Simulation summary

[PBE] KO in P-62m, substitutional nitrogen impurity at the oxygen site (NO) (site 1 of 2), 1 in 18: lattice parameter a = 7.150 Å, lattice constant c = 5.152 Å, average nearest-neighbor distance at the doped site = 1.404 Å, ΔV/V (per-atom volumes) = 0.789 %
[PBEsol] CuAl2 in P-3m1, under +2% of biaxial strain in the (0001) plane ({111} on the underlying cubic axes): lattice parameter a = 2.889 Å, lattice constant c = 6.100 Å